Computed values

crystal & space group & theory & result \\
\hline
tetragonal Gd$_4$BiSbN$_4$ & P4/mmm & PBEsol+SOC & magnetic moment 2.5 μB per atom \\
orthorhombic PbPd$_6$Bi & Amm2 & HSE & density of states within about 0.4 eV of the Fermi level 0.344 states/eV per atom \\
monoclinic AlGaS$_2$Se & Cm & GGA-PBEsol & formation energy -0.8 eV per atom \\
orthorhombic Zr$_4$Ti$_2$VBi & Amm2 & HSE & density of states within about 0.2 eV of the Fermi level 0.707 states/eV per atom \\